Compound & Symmetry & Case & Theory & Remark & Result \\
\hline
elementary step MoO(N(CH$_{3}$)$_{2}$)* → Mo(N(CH$_{3}$)$_{2}$)* + O* over Mo(110) & - & - & rev-vdW-DF2 & this method puts whole depositions too far uphill & ΔE$_{r}$ (each adsorbed species calculated separately) 0.05 eV \\
amorphous InGaZnO4 (cooled at 270 K/ps) & - & Zn atom (bonded to 4 O and 1 H; to 4 O without the defect; 1.79 Å from the defect) at interstitial H (charge -1; as H on metal; nearest metals Zn at 1.6 Å, Zn at 1.8 Å, In at 2.7 Å, Zn at 3.2 Å and Zn at 3.6 Å) & LAK on r2SCAN geometries & such values missed their lab check; a learned potential made the glass; the structure isn't a minimum in HSE06; usually not the lowest form at this charge & ⁶⁷Zn C_Q 17.8 MHz \\
gaseous dimanganese decacarbonyl (Mn2(CO)10) & - & O atom (bonded to C; one of 10 alike), in the isolated-molecule limit & HSE06 ΔSCF on r2SCAN+rVV10 geometries & its lab check passed, but lacked some of these elements & O 1s BE (vs. E$_{vac}$, one-point calibration to experiment) 539.83 eV; E$_{B}$(O 1s) − E$_{B}$(O 1s of O bonded to 2 H in gas-phase H$_{2}$O) -0.07 eV \\
reaction [Pd(OH)$_{3}$(H$_{2}$O)]⁻(aq) ⇌ [Pd(OH)$_{4}$]²⁻(aq) + H⁺(aq) & - & - & r2SCAN-D4/SMD//B3LYP-D4 with no outer waters and a literature proton hydration energy & the same calculation in ωB97M-V/SMD missed its lab check; the method's mean absolute error on like measurements is 4.0 log units & acid dissociation constant (pKa) at 25 °C 13.6 \\
amorphous In-Ga-Zn oxide (In:Ga:Zn = 4:2:3) & - & Zn atom (neighbours O at 1.99, 2.00, 2.04 and 2.06 Å; nearest metal Zn at 3.05 Å; 3.54 Å from the defect) at interstitial H (charge +1; as a hydroxyl; nearest metals Zn at 2.5 Å, In at 2.6 Å, Ga at 2.6 Å, In at 3.3 Å and Ga at 3.4 Å) & r2SCAN ΔSCF & not checked against measurements; a learned potential made the glass; includes a lasting rearrangement of the glass; without the cell's charged background, about 0.2 eV higher per unit of positive charge & Zn 2p core-level binding energy shift relative to the Zn average in the defect-free film 0.24 eV \\
(Sc_Ga, O_N) defect pair at the 180° domain wall parallel to (21-30) in hexagonal wurtzite GaN & - & kinked IDB*, kink spacing 2½ cells, migrating by kink motion, charge state +1, defect at fractional coordinates (0.333, 0.667, 0) and (0.333, 0.667, -0.5) of the nonpolar parent cell, one defect per 87 Å² of wall & LDA on r2SCAN+rVV10 geometries & not checked against measurements; uncorrected for its images' field, which can attract the wall & energy barrier for the domain wall to step through the defect in the easier direction 0.706 eV; domain-wall step barrier through the defect, harder direction 0.865 eV; largest overall uphill energy for the domain wall to get past the defect, easier of the two directions 1.300 eV; overall barrier to wall passage through the defect, higher-barrier direction 1.560 eV \\
gaseous SnMe2(OiPr) & - & name: isopropoxodimethyltin & ωB97M-V//ωB97X-D3(BJ) & not checked against measurements & first adiabatic ionization energy 6.41 eV \\
gas-phase reaction [Al(nPr)3]2 → 2 Al(nPr)3 & - & - & a collision-limit estimate on ωB97M(2)//PBE0-D3(BJ) & not checked against measurements & common logarithm of an upper bound on the high-pressure-limit rate constant in s⁻¹ at 200 °C 10.8; common logarithm of an upper bound on the high-pressure-limit rate constant in s⁻¹ at 300 °C 12.3 \\
a 6-atom Cu cluster on bare Si(100), with buckled dimers (p(2×2)) & - & unreacted with the surface & HSE06+D3(BJ)//r2SCAN+rVV10 & the same calculation in r2SCAN+rVV10 missed its lab check; an atom lies within the surface & energy of the heaped or upright form less the flat-lying form 0.46 eV \\
single Re atom on free-standing ML 1H-MoS$_{2}$ with an in-plane S divacancy, both vacancies in the top face at adjacent sites & - & - & rev-vdW-DF2 on r2SCAN+rVV10 geometries & not checked against measurements; a trap on the path costs more to leave; from below, a trap on the path costs more to leave & E$_{b}$(top→bottom) through the sheet, referenced to the landing site 3.28 eV; bottom-to-top penetration barrier (E$_{b}$) from the as-landed adsorbed state 0.01 eV \\
Cl on O's site in amorphous In-Ga-Zn oxide (In:Ga:Zn = 10:1:1) & - & mean over sites & HISS & a learned potential made the glass; not checked against measurements; the sites that gave a value needn't be typical & energy of the oxygen vacancy filling reaction with half a molecule of Cl$_{2}$ (defect charge 0 unfilled and +1 filled, Fermi level at the conduction band minimum, negative if favoured) -1.83 eV; energy of the oxygen vacancy filling reaction with half a molecule of Cl$_{2}$ (defect charge +2 unfilled and +1 filled, Fermi level at the conduction band minimum, negative if favoured) -2.10 eV \\
gas-phase reaction [LiH]2 → 2 LiH & - & - & ωB97M-V//PBE0-D3(BJ) & not checked against measurements & 298 K dissociation enthalpy 190.2 kJ/mol; reaction Gibbs free energy at 298 K and 1 bar 153 kJ/mol; reaction Gibbs free energy at 500 K and 1 bar 127 kJ/mol; reaction Gibbs free energy at 700 K and 1 bar 102 kJ/mol \\
Ga-Zn-O in the amorphous phase (Ga:Zn at. ratio 1:2) & - & Zn atom (bonded to 5 O at 1.95 to 2.38 Å), undefected host, quenched structure no. 2 & LAK on r2SCAN geometries & such values missed their lab check; a learned potential made the glass & ⁶⁷Zn C_Q 23.4 MHz \\
wurtzite aluminum nitride & - & V$_{Al}$ center, M$_{tot}$ = 2 μ_B at q = +1, M$_{tot}$ = 3 μ_B at q = 0 & HSE06 & may be a broken-symmetry spin state & configuration coordinate displacement ΔQ for the +1/0 transition 0.90 amu^½ Å; maximum displacement of any atom between the q = +1 and q = 0 geometries 0.07 Å \\
an isolated pair of neutral Sb and Ir atoms & - & lowest electronic state found, classical scattering by the repulsive part of the potential, Sb striking Ir at rest, by laboratory energy & scalar-relativistic r2SCAN & not checked against measurements & S$_{n}$ at 163 eV 438 eV Å²; S$_{n}$ at 490 eV 872 eV Å²; S$_{n}$ at 1633 eV 1680 eV Å²; S$_{n}$ at 4900 eV 2840 eV Å² \\
the gas-phase oxidative addition Ir(acac)(CO) + SiH4 → IrH(SiH3)(acac)(CO) & - & acac: acetylacetonate & ωB97X-D3(BJ) & - & product Si-H distance for the bond that was broken 2.22 Å; Mayer bond order between the formerly bonded Si and H atoms in the product 0.16; interatomic distance R(Ir-Si) of the newly created bond in the product 2.30 Å; Mayer's bond order for the new iridium-silicon bond in the reaction product 1.06; interatomic distance R(Ir-H) of the newly created bond in the product 1.58 Å; Mayer's bond order for the new iridium-hydrogen bond in the reaction product 0.81 \\
Ga-Zn-O in the amorphous phase (Ga:Zn at. ratio 2:1) & - & O atom (neighbours Ga at 1.84 Å (which has 4 O), Ga at 1.86 Å (4 O), Ga at 2.03 Å (5 O); 2.8 Å from the defect) at interstitial H (charge -1; as H on metal; nearest metals Ga at 1.6 Å, Zn at 1.8 Å, Ga at 2.9 Å, Ga at 3.2 Å and Zn at 3.2 Å) & HSE06 ΔSCF on r2SCAN geometries & not checked against measurements; a learned potential made the glass; usually not the lowest form at this charge; includes a lasting rearrangement of the glass; without the cell's charged background, about 0.2 eV higher per unit of positive charge & O 1s core-level binding energy shift relative to the O average in the defect-free film 0.26 eV \\
a-InGaZnO (In:Ga:Zn = 2:1:1) & - & In atom (with a share of the trapped electrons; neighbours O at 2.15, 2.19, 2.41, 2.41 and 2.47 Å; nearest metal In at 2.86 Å; 1.87 Å from the defect) at an O vacancy (charge 0; the missing O was bonded to 3 In and 1 Ga; nearest metals In at 1.5 Å, In at 1.9 Å, Ga at 2.4 Å, In at 2.8 Å and Zn at 3.2 Å) & LAK ΔSCF on r2SCAN geometries & not checked against measurements; a learned potential made the glass; includes a lasting rearrangement of the glass & In 3d core-level binding energy shift relative to the In average in the defect-free film 0.11 eV \\
hafnon (hafnium silicate) & - & Al$_{Si}$–H$_{i}$ pair, charge 0, C1 symmetry, local vibrational mode: the 4th highest of 4, mostly of atoms other than the defect's H, in a phonon gap & r2SCAN & its lab check passed, but had no case like this; may lie within the host's longitudinal optical band & harmonic frequency ω 716 1/cm; wavenumber ν̃ in the harmonic approximation for ²H on the defect's H site 707 1/cm \\
Mo/NiSi(010) (single adatom, clean surface, Pnma setting with b shortest) & - & - & r2SCAN+rVV10 & the thin slab distorts; the surface is metastable, as it has a lower form & nearest-neighbour distance to Si at the preferred adsorption site 2.41 Å; height h at the preferred adsorption site, above the top atom of the clean surface 0.70 Å; Bader charge at the lowest-energy site 0.27 e; adatom local spin magnetic moment, magnitude, by Hirshfeld analysis at the energetically most favourable site 0.61 μB \\
[Pt(C$_{3}$H$_{2}$O$_{4}$)(H$_{2}$O)$_{2}$](aq) & - & square planar, singlet, ligand bound by 2 carboxyl O; ligand, in any protonation state: malonate & B3LYP-D4/C-PCM with 12 explicit outer waters & - & avg. d(Pt–O_carboxyl) 2.002 Å; average Pt–OH₂ bond length 2.056 Å; hydrogen-bond number N$_{HB}$ (donor: solute, acceptor: outer waters) 4; number of hydrogen bonds donated to the solute by outer-shell water molecules 6 \\
dissociative electron capture by gaseous BeCl$_{2}$ to give BeCl⁻ and atomic chlorine & - & - & PBE0-D3(BJ)//ωB97X-D3(BJ) & not checked against measurements & thermochemical onset at 0 K 4.38 eV \\
two-atom system of uncharged Cd and Sb in free space & - & lowest-lying state found, central collision (b = 0), energy in the centre-of-mass frame & scalar-relativistic ωB97M-V & not checked against measurements & minimum approach distance at an energy of 1000 eV 0.725 Å; minimum approach distance at an energy of 3000 eV 0.524 Å \\
(111)-oriented CoSi$_{2}$ with a bare surface ending in the atomic planes Si, Co, Si & - & N atom (in N2; bonded to N) of reacted N2O (split into N2 (on Co) and O (on Si)), adsorbed at an areal density of 0.91/nm² & r2SCAN+rVV10 & other products may be lower & bond distance R(N–N) 1.11 Å; height h above the top non-H atom of the adsorbate-free slab 3.6 Å \\
fluorinated β-Ga2O3(010), with 11.6 F per nm² & - & reaction Ga* + 3 F* + 2 Zn(C2H5)2(g) → Ga vacancy + GaF(C2H5)2(g) + 2 ZnF(C2H5)(g) at a top Ga atom (originally bonded to 3 F and 2 O), 1.37 nm² cell & rev-vdW-DF2//r2SCAN+rVV10 & r2SCAN+rVV10 missed its lab check on which materials etch; the surface is metastable, as it has a lower form & overall reaction energy, normalized per atom removed 3.03 eV \\
gaseous SiEtF3⁻ & - & doublet, anion of: ethyltrifluorosilane & ωB97X-D3(BJ) & the ion is at best metastable & lowest Hirshfeld spin population (N$_{α}$ − N$_{β}$) on one F atom 0.03; highest Hirshfeld spin population among the fluorine atoms 0.10 \\
hexagonal Al$_{5}$W & P6$_{3}$22, #182 & V$_{Al}$ center & RPBE + transition-state theory with r2SCAN vibrations & the same calculation in r2SCAN missed its lab check on diffusion in compounds & base-10 logarithm of the point-defect diffusivity (cm²/s) at 300 °C for migration within the basal plane -7.0 \\
nitrided SiO2 on Si0.75Ge0.25(110) strained to Si & - & Si atom (bonded to 4 Si at 2.34 to 2.36 Å; 6.5 Å into the Si0.75Ge0.25 from the interface) in a stack & PBEsol ΔSCF on HSE06 geometries & atoms' shifts narrowly missed their lab check; one small model of the interface; the frozen core made Si's shifts 12% too large in test molecules & Si 2p chemical shift from the average binding energy in the bulk-like region of the Si$_{0.75}$Ge$_{0.25}$ -0.01 eV; initial-state ΔBE(Si 2p) vs. mean line in the Si$_{0.75}$Ge$_{0.25}$ interior -0.06 eV; screening contribution to the Si 2p binding energy shift relative to the average in the Si$_{0.75}$Ge$_{0.25}$ interior 0.05 eV \\
cubic IrAl & Pm-3m, #221 & freestanding (100) thin film (t = 0.75 nm), 5-atomic-layer slab, Al termination on both surfaces, 300 K, current ∥ [011] & PBEsol on rescaled r2SCAN geometries & not checked against measurements & Sharvin conductance per width G$_{Sh}$/W at a Fermi-level offset of -0.2 eV 4.74 G₀/nm; Sharvin conductance per width G$_{Sh}$/W at a Fermi-level offset of -0.1 eV 4.94 G₀/nm; Sharvin conductance per width G$_{Sh}$/W at a Fermi-level offset of +0.1 eV 5.93 G₀/nm; Sharvin conductance per width G$_{Sh}$/W at a Fermi-level offset of +0.2 eV 7.57 G₀/nm \\
isolated Co adatom on Os(0001) & - & - & r2SCAN+rVV10 & - & nearest-neighbour distance to Os at the preferred adsorption site 2.44 Å; height h at the preferred adsorption site, above the top atom of the clean surface 1.82 Å; Bader charge at the lowest-energy site 0.29 e; adatom local spin magnetic moment, magnitude, by Hirshfeld analysis at the energetically most favourable site 2.11 μB; hcp-hollow energy minus fcc-hollow energy -0.155 eV \\
aqueous oxidation of the Si-Si bond of Si(OSiH3)(SiH3)(OH)-SiH3 (a cluster model of silicon with oxygen) by peracetic acid & - & multistep oxidation in 1 M etchant with 3 extra explicit solvent waters & r2SCAN-D4/SMD//B3LYP-D4 & this method missed its lab check & overall free-energy barrier ΔG‡ (25 °C, largest climb from the reactants or any earlier minimum) 53.8 kJ/mol; log10 of the reaction rate per bond in 1/s from the Eyring equation at 25 °C with 1 M etchant 3.4 \\
Sc-substituted wurtzite GaN (41.7% cation-site substitution) & - & (0001) film, +2% biaxial strain, one Ga$_{28}$Sc$_{20}$N$_{48}$ SQS & PBEsol & not checked against measurements & low-frequency dielectric constant for E ⊥ c, clamped cell 11.96; static dielectric tensor component ε$_{33}$ at fixed strain 16.95 \\